{"formula": "AlNi", "sg": "#221", "case": "Cl at a vacancy trap on the Ni sublattice, Cl coordinated by 8 Al and 6 Ni", "xc": "RPBE on rescaled r2SCAN geometries", "remark": "not checked against measurements; the small cell strains the interstitial, raising its energy", "Eb of interstitial Cl to the vacancy (no ZPE, Eb > 0 for attraction) [eV]": 2.89, "vacancy trap binding energy for the chlorine interstitial (attraction positive, r2SCAN ZPVE included) [eV]": 2.93}
{"formula": "layered hexagonal (held flat) GaN with Ca on 16.7% of the cation sites and Ti on 16.7% of the cation sites", "case": "stress-free, one quasi-random Ga32Ca8Ti8N48 cell", "xc": "LDA", "remark": "not checked against measurements", "total energy difference with respect to the wurtzite phase [meV per formula unit]": 246.1}
{"formula": "amorphous InGaZnO4 of low density (5.53 g/cm³)", "case": "O atom (neighbours Ga at 1.85 Å (which has 3 O), Zn at 1.94 Å (4 O), In at 2.12 Å (6 O); 2.89 Å from the defect) at an O vacancy (charge 0; the missing O was bonded to 1 In, 1 Ga and 1 Zn; nearest metals Ga at 1.6 Å, In at 1.8 Å, Zn at 1.9 Å, Zn at 3.1 Å and Zn at 3.1 Å)", "xc": "r²SCAN", "remark": "such values missed their lab check; a learned potential made the glass; includes a lasting rearrangement of the glass; the sign means little, as η is near 1", "¹⁷O QCC (C_Q) [MHz]": 4.32, "EFG asymmetry parameter η": 0.88}
{"formula": "Hf-doped In2O3 (Ia-3, 6.25% of In sites substituted, 1.9×10²¹ cm⁻³)", "case": "dopants: neutral and periodic, site neighbors: 6 O, lattice: undoped r2SCAN, site symmetry: 2, SOC: off", "xc": "HSE06 on r2SCAN geometries", "remark": "not checked against measurements; another form is close in energy, and other methods may prefer it", "energy shift upon doping of the lowest component of the split valence band maximum [eV]": -0.152, "SW of the lowest VBM sublevel [%]": 32, "doping shift ΔEv of the second-lowest-energy component of the split VB edge [eV]": -0.064, "spectral weight of the second-lowest sublevel of the split valence band edge [%]": 57}
{"formula": "bare TiN(100)", "case": "Hf atom (in Cl3Hf; bonded to 3 Cl, and to N of the surface) of the adsorbed product of the step HfCl4 → HfCl3* + Cl*, coverage 0.86 per nm²", "xc": "RPBE ΔSCF on r2SCAN+rVV10 geometries", "remark": "not checked against measurements; the program warned about the relaxation's electronic state; the product may have lower forms; less sure for a transition metal in a compound", "EB(Hf 4f7/2) + Φ(adsorbate-free surface) − EB(Hf 4f7/2 of Hf bonded to 4 Cl in gas-phase HfCl4) [eV]": -5.49}
{"formula": "ordered Hf0.5Zr0.5O2", "sg": "#7", "case": "Ti dopant on a Hf site, polar orthorhombic phase, Hf and Zr in alternate (001) planes, charge +1, spin 1/2, about C1 symmetry, nucleus: Zr with 7 O at 2.03 to 2.29 Å, 2.29 Å from the atom with the most spin", "xc": "PBEsol on HSE06 geometries", "remark": "hardly checked against measurements for such a metal; a lower, rearranged state exists; the isotropic part is numerically unsure by about 3 MHz; the isotropic part lacks core polarization", "⁹¹Zr isotropic hyperfine coupling constant [MHz]": 3.42}
{"formula": "the reaction NH* + O* → OH* + N* on Ir(111)", "xc": "rev-vdW-DF2", "remark": "not checked against measurements", "reaction energy at infinite separation of the adsorbed species [eV]": 0.46}
{"formula": "Re(0001) with 1.0×10¹⁴ cm⁻² F adsorbed on the terrace", "case": "etch step *ReF3 + *F → ReF4(g) (the Re is an adatom, and takes F from the terrace), surface unit cell of 1.05 nm²", "xc": "r2SCAN+rVV10", "remark": "the open-shell product is less sure", "ZPE correction to ΔEr to the separated products [eV]": -0.01}
{"formula": "gaseous AlMeI", "case": "name: iodo(methyl)aluminium", "xc": "binary-encounter-Bethe (BEB) theory on Hartree-Fock orbitals with an ωB97M-V threshold", "remark": "not checked against measurements", "maximum of the total ionization cross section σ_ion(E) for electron collisions [Å²]": 11.9, "electron energy at the peak of the ionisation cross section [eV]": 55}
{"formula": "SiH2I2 adsorbed on Si(100)-(2×1), with one Cl on each dimer atom", "case": "coverage 0.85 per nm², intact", "xc": "ωB97M-V//r2SCAN+rVV10", "remark": "not checked against measurements; at best metastable, as a reacted form is lower in r2SCAN+rVV10", "adsorption energy E_ads (negative = exothermic) [eV]": -0.39}
{"formula": "cubic In2O3", "case": "complex formed by an O interstitial and a Si dopant on an In site, charge 0, spin 1/2, on the In site with 6 O at a mean 2.19 Å, about C1 symmetry, nucleus: In with 6 O at 2.09 to 2.29 Å, 2.25 Å from the atom with the most spin", "xc": "HSE06", "remark": "this charge is never the stable one", "quadrupolar coupling constant CQ of ¹¹⁵In [MHz]": -164, "EFG asymmetry parameter η": 0.40, "net spin within the atom's Voronoi cell [electrons]": -0.006, "s contribution to the site's PAW-sphere spin magnetisation [electrons]": -0.003, "p-orbital spin population in the atom's PAW sphere [electrons]": -0.004, "d-projected spin magnetization within the atom's PAW sphere [electrons]": -0.001}
{"formula": "an extra Al atom in amorphous SiO2 of ordinary density, built by bond switching", "case": "charge +3, mean over cells' lowest sites", "xc": "r²SCAN", "remark": "the glass is a bond-switching model", "q_Bader(Al) [e]": 2.60, "net spin moment [Bohr magnetons]": 0}